Formula  Symmetry  System  Theory  Mean outward NN displacement Δr around the defect [angstrom]  Displacement d_max of the most displaced host atom [angstrom]
ZrHf₃CN₃  R3m  neutral Hf monovacancy (site 2 of 3), 32-atom cell  GGA-PBE  0.105  0.111